With DFT-PBE, we obtain for a (100)-oriented surface of CuNiAl (I4mm) (4.4 Å thick layer) (remark: doubtful) a density of states within about 0.2 eV of the Fermi energy of 0.572 states/eV per atom.
With DFT-PBEsol, we obtain for an atomically thin sheet of tantalum disulfide (TaS2) an E_vac − E_F of 5.9 eV.
With rev-vdW-DF2, we obtain for tungsten (W) a density of states within about 0.2 eV of the Fermi energy of 0.447 states/eV per atom and an average Fermi velocity of 8.035 10⁵ m/s.
Calculations on a (11-20)-oriented surface of TaPbSe2 (P-6m2) (5.1 Å thick layer) with DFT-PBE yield an E_vac − E_F of 4.3 eV.
Calculations on Ba2HfO4 (I4/mmm) with DFT-PBE yield a lattice parameter a of 4.193 Å, a unit-cell parameter c of 13.62 Å, a volumetric mass density of 7.170 g/cm^3, a mean NN distance of 2.272 Å and a minimum interatomic distance of 2.097 Å.
Calculations on an atomically thin sheet of iridium(III) bromide (IrBr3) (C2/m) (layer count 2) with SevenNet-0+D3(BJ) (machine-learned potential) yield an energy of cleavage of 0.3 J m-2.
With DFT-PBE, we obtain for KLaTi2O6 (I-42m) (remark: doubtful) an electron effective mass m* of 1.08 m₀.
Calculations on a thin (110)-oriented layer of YScInN3 (≈10 Å thick, Y → Ga substitution at the outermost Y sites) with DFT-PBE yield a mean NN distance of 2.160 Å, a vertical distance between the top and bottom atoms of 7.108 Å and a nearest-neighbour separation between a substitutional atom and the host film of 2.067 Å.
Calculations on ScInSe3 (P3m1) with DFT-HSE06 yield a calculated minimum direct band gap of 1.808 eV.
Calculations on an atomically thin sheet of BiSb3Se3Te3 (Cm) (1-layer-thick film) with HSE06@PBE yield a calculated band gap E_g of 1.2 eV.
With DFT-PBE, we obtain for the (001) surface of B20 MnSi (P213) (4.5 Å film) a density of states within about 0.2 eV of the Fermi energy of 0.635 states/eV per atom, a spin polarization ratio near the Fermi energy of -19.52 % and a maximum site-projected spin moment of 2.741 μB.
Calculations on V_Cs^{0} (4-fold site) in anti-PbCl2-type cesium selenide (simulation box of 24 atoms) with DFT-r2SCAN yield a mean radial displacement of the defect's first coordination shell (positive outward) of 0.147 Å and a maximum atomic displacement in the host lattice of 0.427 Å.
Calculations on a (100)-oriented surface of D022 vanadium trialuminide (I4/mmm) (5.7 Å thick layer) with vdW-DF yield an E_vac − E_F of 4.2 eV.
Calculations on the (110) surface of MoSi2-type FeAl2 (I4/mmm) (4.2 Å film) with MEAM (force field) yield a surface energy per unit area of 1.0 J m-2.
Calculations on an atomically thin sheet of BiSb5Te9 (Cm) (layer count 2) with vdW-DF-cx yield a valence band maximum below the vacuum level of 4.9 eV.
With DFT-r2SCAN, we obtain for a (100)-oriented surface of TiNiGeSi (Pmn21) (5.8 Å thick layer) an E_vac − E_F of 4.5 eV.
Calculations on ordered W0.5Mo0.5AsI (Pm) with PBE+D3(BJ) yield an atomic volume of 22 Å³ per atom.
Calculations on a (10-10)-oriented surface of silicon carbide (SiC) (P63/mmc) (9.9 Å thick layer) with DFT (LDA) yield a density of states within about 0.2 eV of the Fermi energy of 0.430 states/eV per atom.
With DFT-PBE, we obtain for a (10-10)-oriented surface of delta-Al3Ni2 (7.0 Å thick layer) a calculated band gap E_g of 0.0 eV.
Calculations on MgZnHF3 (Cmcm) with DFT-PBEsol yield a bulk elastic modulus of 87 GPa.
With DFT-PBEsol, we obtain for HfTa (R-3m) a lattice parameter a of 3.027 Å, a unit-cell parameter c of 14.83 Å, a volumetric mass density of 15.21 g/cm^3, a mean NN distance of 3.027 Å and a minimum interatomic distance of 3.027 Å.
Experimentally, bulk TiO2 (phase not stated) has a band gap of 3.12 eV (300 K). Calculations on the (001) surface of baddeleyite-type TiO2 (P21/c) (5.0 Å film) with DFT (LDA) yield a calculated band gap E_g of 2.7 eV.
With DFT-HSE06, we obtain for Re substituting for Mo (site 1 of 3) in WMo3S4Te4 (P3m1) (1 in 9) (remark: doubtful: the step to a band edge, which was taken from another method's bands, may not hold here) a calculated ε(lowest unoccupied) − ε(highest occupied) of 0.000 eV.
Calculations on ordered PbTe0.5S0.5 (P4/mmm) with DFT-PBE yield a frequency of the highest optical mode at Γ in the computed cell of 97.78 1/cm.